a single Ga adatom on bare TiN(111), ending in Ti was studied in transition-state theory on RPBE with rev-vdW-DF2's prefactor (remark: the same calculation in r2SCAN+rVV10 missed its lab check on barriers; the program warned about an electronic state; the slab's magnetism may be an artefact), where its single-path hopping rate in the most favorable direction at 25 °C equals 2.7e+09 s⁻¹, its single-path hopping rate in the most favorable direction at 100 °C equals 1.1e+10 s⁻¹, its single-path hopping rate in the most favorable direction at 250 °C equals 5.6e+10 s⁻¹ and its single-path hopping rate in the most favorable direction at 400 °C equals 1.4e+11 s⁻¹. Within transition-state theory on RPBE with r2SCAN+rVV10's prefactor, an Al adatom on Pt(100) (remark: the same calculation in r2SCAN+rVV10 missed its lab check on barriers) is found to have a single-path hopping rate in the most favorable direction at 25 °C of 3e-09 s⁻¹, a single-path hopping rate in the most favorable direction at 100 °C of 6.1e-05 s⁻¹, a single-path hopping rate in the most favorable direction at 250 °C of 5.0 s⁻¹ and a single-path hopping rate in the most favorable direction at 400 °C of 2700 s⁻¹. Within transition-state theory on r2SCAN+rVV10, an isolated Zn adatom on H-covered Ru(0001) (1 ML H, fcc sites) (remark: this method missed its lab check on barriers) is found to have a single-path hopping rate in the most favorable direction at 25 °C of 6.7e+08 s⁻¹, a single-path hopping rate in the most favorable direction at 100 °C of 4.3e+09 s⁻¹, a single-path hopping rate in the most favorable direction at 250 °C of 3.6e+10 s⁻¹ and a single-path hopping rate in the most favorable direction at 400 °C of 1.2e+11 s⁻¹. a V adatom on Rh(100) was studied in transition-state theory on RPBE with r2SCAN+rVV10's prefactor (remark: the same calculation in r2SCAN+rVV10 missed its lab check on barriers), where its single-path hopping rate in the most favorable direction at 25 °C equals 0.027 s⁻¹, its single-path hopping rate in the most favorable direction at 100 °C equals 20 s⁻¹, its single-path hopping rate in the most favorable direction at 250 °C equals 36000 s⁻¹ and its single-path hopping rate in the most favorable direction at 400 °C equals 2.3e+06 s⁻¹. Within transition-state theory on r2SCAN+rVV10, a Sb adatom on Al(110) (remark: this method missed its lab check on barriers) is found to have a single-path hopping rate in the most favorable direction at 25 °C of 0.43 s⁻¹, a single-path hopping rate in the most favorable direction at 100 °C of 130 s⁻¹, a single-path hopping rate in the most favorable direction at 250 °C of 90000 s⁻¹ and a single-path hopping rate in the most favorable direction at 400 °C of 3.3e+06 s⁻¹. a single adatom of W on Cu(111) with one quarter of its top-layer sites taken by Ti was studied in transition-state theory on RPBE with r2SCAN+rVV10's prefactor (remark: not checked against measurements; the adatom is metastable, as it's lower once it enters or rearranges the surface; the added element's arrangement is assumed), where its single-path hopping rate in the most favorable direction at 25 °C equals 3.1e+08 s⁻¹, its single-path hopping rate in the most favorable direction at 100 °C equals 1.5e+09 s⁻¹, its single-path hopping rate in the most favorable direction at 250 °C equals 9.5e+09 s⁻¹ and its single-path hopping rate in the most favorable direction at 400 °C equals 2.6e+10 s⁻¹. a Hf adatom on W(211) was studied in transition-state theory on RPBE with PBEsol's prefactor (remark: the same calculation in r2SCAN+rVV10 missed its lab check on barriers), where its single-path hopping rate in the most favorable direction at 25 °C equals 540 s⁻¹, its single-path hopping rate in the most favorable direction at 100 °C equals 45000 s⁻¹, its single-path hopping rate in the most favorable direction at 250 °C equals 7e+06 s⁻¹ and its single-path hopping rate in the most favorable direction at 400 °C equals 1.1e+08 s⁻¹. a single Na adatom on Si(100)-(2×1), with one OH and one H on each dimer, and every OH on the same side of the row was studied in transition-state theory on PBEsol with r2SCAN+rVV10's prefactor (remark: the same calculation in r2SCAN+rVV10 missed its lab check on barriers; a lower route may have been missed), where its single-path hopping rate in the most favorable direction at 25 °C equals 510000 s⁻¹, its single-path hopping rate in the most favorable direction at 100 °C equals 1.2e+07 s⁻¹, its single-path hopping rate in the most favorable direction at 250 °C equals 4.5e+08 s⁻¹ and its single-path hopping rate in the most favorable direction at 400 °C equals 3.3e+09 s⁻¹. a single W adatom on Mo(110) under 1.5% of biaxial tension was studied in transition-state theory on PBEsol with r2SCAN+rVV10's prefactor (remark: not checked against measurements), where its single-path hopping rate in the most favorable direction at 25 °C equals 0.75 s⁻¹, its single-path hopping rate in the most favorable direction at 100 °C equals 220 s⁻¹, its single-path hopping rate in the most favorable direction at 250 °C equals 150000 s⁻¹ and its single-path hopping rate in the most favorable direction at 400 °C equals 5.3e+06 s⁻¹. Within transition-state theory on r2SCAN+rVV10 with RPBE's prefactor, isolated Ti_ad on Co(0001) (biaxial tension, ε = 1.5%) (remark: not checked against measurements; only a scale, as the barrier is under 3 kT) is found to have a single-path hopping rate in the most favorable direction at 250 °C of 1.7e+11 s⁻¹ and a single-path hopping rate in the most favorable direction at 400 °C of 3.2e+11 s⁻¹. Within transition-state theory on PBEsol with r2SCAN+rVV10's prefactor, an individual aluminum atom adsorbed on the (111) surface of iridium under an equibiaxial compressive strain of 1.5% (remark: not checked against measurements) is found to have a single-path hopping rate in the most favorable direction at 25 °C of 1.5e+09 s⁻¹, a single-path hopping rate in the most favorable direction at 100 °C of 7.3e+09 s⁻¹, a single-path hopping rate in the most favorable direction at 250 °C of 4.6e+10 s⁻¹ and a single-path hopping rate in the most favorable direction at 400 °C of 1.3e+11 s⁻¹.